DFT results

[G0W0 from r2SCAN] MoBeZn2N4 [I-4]: calculated smallest vertical QP gap minus fundamental QP gap (G₀W₀ without e–h interaction) = 0.34 eV
[r2SCAN+rVV10] TlSbP2Se6 [P-31c]: E_form = -0.21 eV/atom
[GGA-PBE] NbAlB [Cmcm]: modulus of rigidity (G) = 122.6 GPa, E = 300 GPa
[HSE] PZO [Pnma]: calculated minimum direct band gap = 3.36 eV